First-principles data

C49 zirconium disilicide was studied in PBEsol (remark: not checked against measurements), where its ballistic conductance per area (across the (001) plane) equals 0.364 ×10¹⁵ S/m², its ballistic conductance per area (across the (100) plane) equals 0.318 ×10¹⁵ S/m², its ballistic conductance per area (across the (010) plane) equals 0.213 ×10¹⁵ S/m², its ballistic conductance per area (across the (110) plane) equals 0.314 ×10¹⁵ S/m², its ballistic conductance per area (across the (101) plane) equals 0.338 ×10¹⁵ S/m² and its ballistic conductance per area (across the (011) plane) equals 0.359 ×10¹⁵ S/m².